Calculated properties

Task: estimate the r²SCAN+rVV10 result for ZrInBr5 (C2/c).
Answer: volume 32.2 Å³/atom